DFT results

compound; theory; remark; result
crystalline WAlC2 on amorphous HfO2 with 2 O/nm² between them; DFT-r2SCAN; a learned potential made the glass; "work function of the parted electrode 4.945 eV; unrelaxed work of separation 3.119 J/m²"
crystalline NbTiN2/a-HfO2 interface, with 4.5 interfacial O atoms per nm²; DFT-r2SCAN; a learned potential made the glass; work function of the parted electrode 6.035 eV
largely disordered Tl on amorphous Al2O3 with 2 O/nm² between them; DFT-r2SCAN; a learned potential made the glass; "work function of the parted electrode 4.001 eV; unrelaxed work of separation 1.527 J/m²"
crystalline ZrC on amorphous HfSiO4 with 7 O/nm² between them; DFT-r2SCAN; a learned potential made the glass; work function of the parted electrode 4.610 eV
Ag3Sr/a-ZrO2 interface; DFT-r2SCAN; a learned potential made the glass; "work function of the parted electrode 2.525 eV; unrelaxed work of separation 1.777 J/m²"
crystalline Ni3Al/a-ZrO2 interface, with 7 interfacial O atoms per nm²; DFT-r2SCAN; a learned potential made the glass; "work function of the parted electrode 5.583 eV; unrelaxed work of separation 3.901 J/m²"
crystalline W on amorphous HfO2 with 7 O/nm² between them; DFT-r2SCAN; a learned potential made the glass; "work function of the parted electrode 5.602 eV; unrelaxed work of separation 2.536 J/m²"
Pt3Sb/a-ZrO2 interface; DFT-r2SCAN; a learned potential made the glass; "work function of the parted electrode 4.710 eV; unrelaxed work of separation 0.547 J/m²"
Ti3Re on amorphous Al2O3; DFT-r2SCAN; a learned potential made the glass; "work function of the parted electrode 3.443 eV; unrelaxed work of separation 3.400 J/m²"
crystalline Nb3Cr/a-ZrO2 interface; DFT-r2SCAN; a learned potential made the glass; "work function of the parted electrode 4.367 eV; unrelaxed work of separation 3.583 J/m²"
crystalline Ti3TaN4 on amorphous HfO2; DFT-r2SCAN; a learned potential made the glass; "work function of the parted electrode 2.752 eV; unrelaxed work of separation 1.908 J/m²"
largely disordered V3La/a-ZrO2 interface, with 2 interfacial O atoms per nm²; DFT-r2SCAN; a learned potential made the glass; "work function of the parted electrode 2.838 eV; unrelaxed work of separation 4.121 J/m²"
Ga3Be on amorphous HfO2; DFT-r2SCAN; a learned potential made the glass; "work function of the parted electrode 4.149 eV; unrelaxed work of separation 1.794 J/m²"
Co3Mo/a-ZrO2 interface; DFT-r2SCAN; a learned potential made the glass; "work function of the parted electrode 4.290 eV; unrelaxed work of separation 2.280 J/m²"
crystalline WZrC2/a-HfO2 interface, with 2 interfacial O atoms per nm²; DFT-r2SCAN; a learned potential made the glass; "work function of the parted electrode 5.058 eV; unrelaxed work of separation 3.540 J/m²"
largely disordered NbY/a-HfO2 interface, with 2 interfacial O atoms per nm²; DFT-r2SCAN; a learned potential made the glass; "work function of the parted electrode 3.049 eV; unrelaxed work of separation 4.088 J/m²"
crystalline Zr3Nb/a-ZrO2 interface, with 7 interfacial O atoms per nm²; DFT-r2SCAN; a learned potential made the glass; "work function of the parted electrode 3.836 eV; unrelaxed work of separation 3.199 J/m²"
W3Si on amorphous ZrO2; DFT-r2SCAN; a learned potential made the glass; "work function of the parted electrode 4.361 eV; unrelaxed work of separation 2.220 J/m²"
crystalline WZrC2/a-ZrO2 interface, with 7 interfacial O atoms per nm²; DFT-r2SCAN; a learned potential made the glass; work function of the parted electrode 5.251 eV
Ta3Be/a-HfO2 interface; DFT-r2SCAN; a learned potential made the glass; "work function of the parted electrode 4.061 eV; unrelaxed work of separation 3.406 J/m²"
crystalline TiN/a-HfSiO4 interface, with 7 interfacial O atoms per nm²; DFT-r2SCAN; a learned potential made the glass; work function of the parted electrode 5.445 eV
TlSi/a-Al2O3 interface; DFT-r2SCAN; a learned potential made the glass; "work function of the parted electrode 3.720 eV; unrelaxed work of separation 0.702 J/m²"
crystalline Ru3W on amorphous Al2O3 with 2 O/nm² between them; DFT-r2SCAN; a learned potential made the glass; "work function of the parted electrode 5.269 eV; unrelaxed work of separation 1.797 J/m²"
crystalline HfN/a-Al2O3 interface, with 7 interfacial O atoms per nm²; DFT-r2SCAN; a learned potential made the glass; work function of the parted electrode 5.042 eV
crystalline TiWC2/a-ZrO2 interface; DFT-r2SCAN; a learned potential made the glass; "work function of the parted electrode 3.790 eV; unrelaxed work of separation 1.534 J/m²"
crystalline CrTi on amorphous HfO2 with 4.5 O/nm² between them; DFT-r2SCAN; a learned potential made the glass; "work function of the parted electrode 4.097 eV; unrelaxed work of separation 3.379 J/m²"
crystalline Zr3YC4 on amorphous HfO2 with 2 O/nm² between them; DFT-r2SCAN; a learned potential made the glass; "work function of the parted electrode 4.318 eV; unrelaxed work of separation 3.519 J/m²"
crystalline Ag3Pt/a-ZrO2 interface; DFT-r2SCAN; a learned potential made the glass; "work function of the parted electrode 4.685 eV; unrelaxed work of separation 0.641 J/m²"
largely disordered MoSr on amorphous HfSiO4 with 2 O/nm² between them; DFT-r2SCAN; a learned potential made the glass; "work function of the parted electrode 2.658 eV; unrelaxed work of separation 2.517 J/m²"
IrV on amorphous Al2O3; DFT-r2SCAN; a learned potential made the glass; "work function of the parted electrode 4.197 eV; unrelaxed work of separation 2.494 J/m²"
crystalline OsTi/a-Al2O3 interface; DFT-r2SCAN; a learned potential made the glass; "work function of the parted electrode 3.973 eV; unrelaxed work of separation 3.422 J/m²"
AlMn on amorphous HfSiO4; DFT-r2SCAN; a learned potential made the glass; "work function of the parted electrode 4.203 eV; unrelaxed work of separation 0.851 J/m²"